First-principles data

Zr₃Ti₂Rh₃ in P6₃/mcm | DFT (r2SCAN) | density: 7.92 g/cm³ | energy above competing phases: 31 meV/atom | cohesive energy: 6.03 eV/atom | states at Fermi level: 0.90 per eV per atom
BeAlAsTe in P3m1 | DFT (r2SCAN) | density: 4.33 g/cm³ | energy above competing phases: 28 meV/atom | cohesive energy: 3.65 eV/atom